DFT results

[rev-vdW-DF2] one I atom filling a single Co vacancy 3.8 Å beneath the Co/Si-terminated (110) facet of CoSi2 (remark: this method missed its lab check on pure metals): substitution energy with I referenced to HI(g) − ½ H2(g) and Co to ferromagnetic bulk Co = 4.81 eV
[r2SCAN+rVV10 on rescaled rev-vdW-DF2 geometries] one F atom filling a single Zr vacancy 4.3 Å beneath the Si-terminated (021) facet of ZrSi2, axes c < a < b, F relaxes off the site (remark: the same calculation in rev-vdW-DF2 missed its lab check on pure metals): E_f(F_Zr) vs. HF(g) − 0.5 H2(g) and solid Zr = 4.92 eV, ΔE_seg (this site minus the equivalent site at 4.6 Å depth) = 0.11 eV
[RPBE on rescaled rev-vdW-DF2 geometries] Br in place of one N atom 2.1 Å below the TiN(100) surface (remark: the same calculation in rev-vdW-DF2 missed its lab check on pure metals; run without spin, though it may be magnetic): substitution energy (Br taken from gaseous HBr minus ½ H2, N returned to gaseous NH3 minus 3/2 H2) = 6.85 eV, ΔE_seg (this site minus the equivalent site at 4.3 Å depth) = 0.51 eV
[r2SCAN+rVV10 on rescaled rev-vdW-DF2 geometries] one O atom filling a single Ru vacancy in the uppermost plane of the Al/Ru-terminated RuAl (110) facet, O displaced from the lattice site after relaxation (remark: the same calculation in rev-vdW-DF2 missed its lab check on pure metals; the slab may have a lower magnetic state; metastable, as the impurity lies lower away from the site): incorporation energy of O in place of Ru (vs. gaseous H2O less H2 for O, crystalline Ru for the removed atom) = -0.08 eV, ΔE_seg (this site minus the equivalent site at 4.2 Å depth) = -2.72 eV
[RPBE on rescaled rev-vdW-DF2 geometries] one silver atom incorporated on the scandium sublattice of Al3Sc at 2.6 Å below the Al/Sc-terminated (111) face (remark: the same calculation in rev-vdW-DF2 missed its lab check on pure metals): E_f(Ag_Sc) with respect to solid Ag and Sc = 1.96 eV, ΔE_seg (this site minus the equivalent site at 4.9 Å depth) = -0.58 eV
[BEEF-vdW on rescaled rev-vdW-DF2 geometries] substitutional Cu impurity at a lattice site 2.2 Å beneath the (110) surface of Nb (remark: the same calculation in rev-vdW-DF2 missed its lab check on pure metals): E_f(Cu_Nb) with respect to solid Cu and Nb = 0.80 eV, ΔE_seg (this site minus the equivalent site at 4.6 Å depth) = 0.37 eV
[r2SCAN] Si-for-W substitution in amorphous W36Si14N50, site-averaged (remark: not checked against measurements; a learned potential made the glass; the glass settled further at some sites): substitution energy with bulk Si and bulk W as reference states = -0.28 eV
[rev-vdW-DF2] Rh in place of one Si atom 4.4 Å below the Si-terminated C54-TiSi2(111) surface, axes a < b < c (remark: this method missed its lab check on pure metals; the clean surface is partly reconstructed): E_f(Rh_Si) with respect to solid Rh and Si = 0.52 eV
[RPBE on rescaled rev-vdW-DF2 geometries] substitutional Br impurity at a lattice site 4.3 Å beneath the (111) surface of Rh (remark: the same calculation in rev-vdW-DF2 missed its lab check on pure metals): E_f(Br_Rh) vs. HBr(g) − 0.5 H2(g) and solid Rh = 3.67 eV
[BEEF-vdW on rescaled rev-vdW-DF2 geometries] Mg in place of one Mo atom 2.1 Å below the Mo(110) surface (remark: the same calculation in rev-vdW-DF2 missed its lab check on pure metals): E_f(Mg_Mo) with respect to solid Mg and Mo = 0.88 eV, ΔE_seg (this site minus the equivalent site at 4.4 Å depth) = 0.14 eV
[r2SCAN] Mo on Ti's site in amorphous Ti38B25N37, mean over sites (remark: not checked against measurements; a learned potential made the glass): substitution energy with bulk Mo and bulk Ti as reference states = 2.20 eV
[RPBE on rescaled rev-vdW-DF2 geometries] substitutional C impurity at a lattice site 4.4 Å beneath the (110) surface of W, C displaced from the lattice site after relaxation (remark: the same calculation in rev-vdW-DF2 missed its lab check on pure metals): ΔE_f(C_W) vs. CH4(g) − 2 H2(g) and solid W = 4.49 eV